First-principles data

## F on O's site in amorphous Ga-Zn oxide (Ga:Zn = 1:2), at an O site originally bonded to Ga at 1.82 Å, Zn at 1.92 Å, Zn at 1.99 Å
DFT-HSE06 results
remark: a learned potential made the glass; not checked against measurements; one site in one model
O-vacancy filling reaction energy vs. ½F₂ (q_empty = 0, q_filled = +1, E_F at CBM, favorable below zero): -4.38 eV
O-vacancy filling reaction energy vs. ½F₂ (q_empty = +2, q_filled = +1, E_F at CBM, favorable below zero): -5.72 eV

## N occupying the oxygen site in a-InGaZnO₄ cooled from the melt at 3 K/ps, O site, original bond lengths 1.87 Å (Ga), 2.06 Å (Zn), 2.12 Å (In)
HISS results
remark: a learned potential made the glass; not checked against measurements, and a related check on crystals missed; one site in one model
O-vacancy filling reaction energy vs. ½N₂ (q_empty = 0, q_filled = -1, E_F at CBM, favorable below zero): -0.62 eV
O-vacancy filling reaction energy vs. ½N₂ (q_empty = +2, q_filled = -1, E_F at CBM, favorable below zero): -1.45 eV

## F on O's site in amorphous In-Ga-Zn oxide (In:Ga:Zn = 1:3:6), at an O site originally bonded to Ga at 1.87 Å, Zn at 1.97 Å, Zn at 2.05 Å, Zn at 2.05 Å
DFT-HSE06 results
remark: a learned potential made the glass; not checked against measurements; one site in one model; includes a lasting rearrangement of the glass
O-vacancy filling reaction energy vs. ½F₂ (q_empty = 0, q_filled = +1, E_F at CBM, favorable below zero): -4.58 eV
O-vacancy filling reaction energy vs. ½F₂ (q_empty = +2, q_filled = +1, E_F at CBM, favorable below zero): -4.68 eV

## Cl on O's site in amorphous In-Ga-Zn oxide (In:Ga:Zn = 4:1:1), mean over sites
DFT-HSE06 results
remark: a learned potential made the glass; not checked against measurements; the sites that gave a value needn't be typical
O-vacancy filling reaction energy vs. ½Cl₂ (q_empty = +2, q_filled = +1, E_F at CBM, favorable below zero): -0.92 eV

## nitrogen-on-oxygen substitutional defect in amorphous indium-gallium-zinc oxide (In:Ga:Zn molar ratio of 5:1:6), O site, original bond lengths 1.83 Å (Ga), 1.90 Å (Zn), 2.20 Å (In)
HSE06 (relaxed in HSE06) results
remark: a learned potential made the glass; not checked against measurements, and a related check on crystals missed; one site in one model
O-vacancy filling reaction energy vs. ½N₂ (q_empty = 0, q_filled = -1, E_F at CBM, favorable below zero): 1.40 eV
O-vacancy filling reaction energy vs. ½N₂ (q_empty = +2, q_filled = -1, E_F at CBM, favorable below zero): 2.49 eV

## F_O in a-Ga₂O₃, at an O site with original Ga–O bond lengths of 1.79, 1.86 and 1.98 Å
DD-PBE0 results
remark: a learned potential made the glass; not checked against measurements; one site in one model
O-vacancy filling reaction energy vs. ½F₂ (q_empty = 0, q_filled = +1, E_F at CBM, favorable below zero): -2.79 eV
O-vacancy filling reaction energy vs. ½F₂ (q_empty = +2, q_filled = +1, E_F at CBM, favorable below zero): -6.49 eV

## F on O's site in amorphous In-Ga-Zn oxide (In:Ga:Zn = 1:2:1), at an O site originally bonded to Ga at 1.95 Å, Ga at 1.98 Å, Zn at 2.03 Å, In at 2.16 Å
DD-PBE0 results
remark: a learned potential made the glass; not checked against measurements; one site in one model; includes a lasting rearrangement of the glass
O-vacancy filling reaction energy vs. ½F₂ (q_empty = 0, q_filled = +1, E_F at CBM, favorable below zero): -3.98 eV
O-vacancy filling reaction energy vs. ½F₂ (q_empty = +2, q_filled = +1, E_F at CBM, favorable below zero): -5.27 eV

## substitutional F on the O site in amorphous In-Ga-O (In:Ga = 1:5), on a threefold-coordinated O site with Ga (1.83, 1.85 Å) and In (2.13 Å) neighbors in the pristine host
HISS results
remark: a learned potential made the glass; not checked against measurements; one site in one model
O-vacancy filling reaction energy vs. ½F₂ (q_empty = 0, q_filled = +1, E_F at CBM, favorable below zero): -3.79 eV
O-vacancy filling reaction energy vs. ½F₂ (q_empty = +2, q_filled = +1, E_F at CBM, favorable below zero): -6.62 eV

## F_O in a-In₂O₃, at the oxygen site with four indium nearest neighbours at 2.17, 2.18, 2.29 and 2.37 Å prior to defect formation
DFT-r2SCAN results
remark: a learned potential made the glass; not checked against measurements; one site in one model
O-vacancy filling reaction energy vs. ½F₂ (q_empty = +2, q_filled = +1, E_F at CBM, favorable below zero): -3.52 eV

## N on O's site in amorphous In-Ga-Zn oxide (In:Ga:Zn = 10:1:1), at an O site originally bonded to In at 2.09 Å, In at 2.15 Å, In at 2.18 Å
HISS results
remark: a learned potential made the glass; not checked against measurements, and a related check on crystals missed; one site in one model
O-vacancy filling reaction energy vs. ½N₂ (q_empty = 0, q_filled = -1, E_F at CBM, favorable below zero): 0.29 eV
O-vacancy filling reaction energy vs. ½N₂ (q_empty = +2, q_filled = -1, E_F at CBM, favorable below zero): 0.15 eV

## F on O's site in amorphous In-Ga oxide (In:Ga = 2:1), at an O site originally bonded to Ga at 1.81 Å, In at 2.14 Å, In at 2.28 Å
DD-PBE0 results
remark: a learned potential made the glass; not checked against measurements; one site in one model
O-vacancy filling reaction energy vs. ½F₂ (q_empty = 0, q_filled = +1, E_F at CBM, favorable below zero): -4.48 eV
O-vacancy filling reaction energy vs. ½F₂ (q_empty = +2, q_filled = +1, E_F at CBM, favorable below zero): -4.27 eV

## N on O's site in amorphous In-Ga-Zn oxide (In:Ga:Zn = 1:3:2), at an O site originally bonded to Ga at 1.82 Å, Zn at 1.99 Å, Zn at 2.00 Å, Zn at 2.02 Å
DD-PBE0 results
remark: a learned potential made the glass; not checked against measurements, and a related check on crystals missed; one site in one model
O-vacancy filling reaction energy vs. ½N₂ (q_empty = 0, q_filled = -1, E_F at CBM, favorable below zero): -0.54 eV
O-vacancy filling reaction energy vs. ½N₂ (q_empty = +2, q_filled = -1, E_F at CBM, favorable below zero): -1.87 eV